Simulation summary

| Formula | Symmetry | System | Method | Remark | Result |
|---|---|---|---|---|---|
| Ta2Pt3Se8 | Pbam | W_Ta center | HSE06 | further charges may be stable | (+1/0) donor level above the valence band 0.95 eV; (+1/0) donor level below the conduction band 0.22 eV |
| MgSeO4 (magnesium selenate) | Pnma | C_O center, on the 8d position, fractional coordinates 0.12, 0.05, 0.33 | r²SCAN with HSE06 band edges | - | (+4/+2) transition level above the valence band 0.50 eV; (+4/+2) transition level below the conduction band 5.12 eV; (+2/+1) double donor level above the valence band 2.51 eV; (+2/+1) double donor level below the conduction band 3.12 eV; (+1/0) donor level above the valence band 4.47 eV; (+1/0) donor level below the conduction band 1.16 eV |
| CrCo2Pt3 | Cmmm | - | r²SCAN + spin-orbit coupling | - | orbital magnetic moment of chromium with spins along c 0.018 μB |
| R-3 Pd20Te7(11-20) on C2/m Lu2Si2O7(110) | - | - | r²SCAN+rVV10 | this method failed a lab check: work of separation | interface separation energy 0.59 J m-2 |